{"compound": "rutile-type osmium(IV) oxide", "system": "[110]–[001] shear strain: +1.8%", "method": "r2SCAN meta-GGA", "e-ph coupling constant": 0.318, "electronic mean free path at T = 300 K [nm]": 10.45}
{"compound": "SnTaTi2", "space_group": "Cmcm, orthorhombic", "method": "r2SCAN meta-GGA", "e-ph coupling constant": 0.494, "electronic mean free path at T = 300 K [nm]": 2.723}
{"compound": "rock-salt TaC", "space_group": "Fm-3m", "measured": "electron–phonon coupling constant 0.62", "method": "r2SCAN meta-GGA", "remark": "doubtful", "e-ph coupling constant": 0.982, "electronic mean free path at T = 300 K [nm]": 3.607}
{"compound": "ordered W0.75Mo0.25", "space_group": "Immm, orthorhombic", "method": "r2SCAN meta-GGA", "e-ph coupling constant": 0.288, "electronic mean free path at T = 300 K [nm]": 17.09}
{"compound": "Hf2MoPt", "space_group": "Fm-3m, cubic", "method": "r2SCAN meta-GGA", "e-ph coupling constant": 0.129, "electronic mean free path at T = 300 K [nm]": 19.21}
{"compound": "CoGa2", "space_group": "P4/mmm, tetragonal", "system": "(110)-plane biaxial strain: -1%", "method": "DFT (PBEsol)", "e-ph coupling constant": 0.350, "electronic mean free path at T = 300 K [nm]": 11.98}
{"compound": "Sc6Al2CO", "space_group": "Fm-3m", "method": "r2SCAN meta-GGA", "e-ph coupling constant": 0.200, "electronic mean free path at T = 300 K [nm]": 8.089}
{"compound": "rock-salt zirconium monophosphide", "method": "r2SCAN meta-GGA", "remark": "doubtful", "e-ph coupling constant": 0.775, "electronic mean free path at T = 300 K [nm]": 3.613}
{"compound": "CNVW", "space_group": "P3m1, trigonal", "system": "+0.8% axial strain in the [11-20] direction", "method": "r2SCAN meta-GGA", "remark": "doubtful", "e-ph coupling constant": 0.107, "electronic mean free path at T = 300 K [nm]": 17.42}
{"compound": "NiSi4Ti", "space_group": "P4/mmm, tetragonal", "system": "(100)-plane biaxial strain: +1.6%", "method": "DFT (PBEsol)", "e-ph coupling constant": 0.260, "electronic mean free path at T = 300 K [nm]": 10.70}
{"compound": "Mo4ScTi", "space_group": "F-43m, cubic", "method": "r2SCAN meta-GGA", "e-ph coupling constant": 0.376, "electronic mean free path at T = 300 K [nm]": 6.278}
{"compound": "Zr4CN3", "space_group": "Cmmm", "method": "DFT (PBEsol)", "e-ph coupling constant": 0.532, "electronic mean free path at T = 300 K [nm]": 7.483}
{"compound": "MoPdTiZr", "space_group": "F-43m, cubic", "system": "using the ZrTiMoCu cell parameters", "method": "DFT (PBEsol)", "e-ph coupling constant": 0.146, "electronic mean free path at T = 300 K [nm]": 13.94}
{"compound": "C4Ti3V", "space_group": "Cmmm, orthorhombic", "method": "r2SCAN meta-GGA", "e-ph coupling constant": 0.515, "electronic mean free path at T = 300 K [nm]": 5.304}
{"compound": "Ti2Zr4N3", "space_group": "Cm", "method": "r2SCAN meta-GGA", "remark": "doubtful", "e-ph coupling constant": 0.385, "electronic mean free path at T = 300 K [nm]": 3.148}
{"compound": "ordered Mo0.375W0.625", "space_group": "C2, monoclinic", "method": "r2SCAN meta-GGA", "e-ph coupling constant": 0.306, "electronic mean free path at T = 300 K [nm]": 16.11}
{"compound": "CaMg", "space_group": "Pm-3m", "method": "DFT (PBEsol)", "e-ph coupling constant": 0.258, "electronic mean free path at T = 300 K [nm]": 12.33}
{"compound": "Si2TaZr", "space_group": "Pmc21, orthorhombic", "method": "DFT (PBEsol)", "e-ph coupling constant": 0.445, "electronic mean free path at T = 300 K [nm]": 5.704}
{"compound": "Ag4PdY", "space_group": "F-43m, cubic", "system": "using the CaPdAg4 cell parameters", "method": "DFT (PBEsol)", "e-ph coupling constant": 0.581, "electronic mean free path at T = 300 K [nm]": 5.511}
{"compound": "La3Sn", "space_group": "Pm-3m, cubic", "method": "DFT (PBEsol)", "e-ph coupling constant": 1.324, "electronic mean free path at T = 300 K [nm]": 1.595}
{"compound": "C2TaZr", "space_group": "Pmmn, orthorhombic", "method": "r2SCAN meta-GGA", "e-ph coupling constant": 0.623, "electronic mean free path at T = 300 K [nm]": 5.501}
{"compound": "Au5Ca", "space_group": "F-43m, cubic", "system": "using the SrAu5 cell parameters", "method": "DFT (PBEsol)", "e-ph coupling constant": 0.537, "electronic mean free path at T = 300 K [nm]": 6.298}
{"compound": "HfMo2Nb", "space_group": "Fm-3m, cubic", "method": "DFT (PBEsol)", "e-ph coupling constant": 0.644, "electronic mean free path at T = 300 K [nm]": 5.564}
{"compound": "MoW2", "space_group": "Cmmm, orthorhombic", "method": "DFT (PBEsol)", "e-ph coupling constant": 0.316, "electronic mean free path at T = 300 K [nm]": 15.10}
{"compound": "Heusler GaHfNi2", "method": "DFT (PBEsol)", "e-ph coupling constant": 0.966, "electronic mean free path at T = 300 K [nm]": 1.858}
{"compound": "Mo3PtTi4", "space_group": "Pmmm, orthorhombic", "method": "r2SCAN meta-GGA", "e-ph coupling constant": 0.751, "electronic mean free path at T = 300 K [nm]": 3.220}
{"compound": "AgCuSc2", "space_group": "Cmcm, orthorhombic", "method": "r2SCAN meta-GGA", "e-ph coupling constant": 0.452, "electronic mean free path at T = 300 K [nm]": 4.295}
{"compound": "Al2CoY", "space_group": "Cmcm, orthorhombic", "system": "using the YPdAl2 cell parameters", "method": "r2SCAN meta-GGA", "e-ph coupling constant": 0.467, "electronic mean free path at T = 300 K [nm]": 3.724}
{"compound": "AgHfMgZn", "space_group": "F-43m, cubic", "method": "DFT (PBEsol)", "remark": "doubtful: two programs disagree under PBEsol", "e-ph coupling constant": 0.310}
{"compound": "ordered Nb0.5Ta0.5WSi", "space_group": "Fmm2, orthorhombic", "method": "r2SCAN meta-GGA", "e-ph coupling constant": 0.772, "electronic mean free path at T = 300 K [nm]": 2.630}
{"compound": "YZrB4", "space_group": "Immm", "method": "r2SCAN meta-GGA", "e-ph coupling constant": 0.251, "electronic mean free path at T = 300 K [nm]": 16.60}
{"compound": "TiW3", "space_group": "Fm-3m, cubic", "method": "DFT (PBEsol)", "e-ph coupling constant": 0.343, "electronic mean free path at T = 300 K [nm]": 10.29}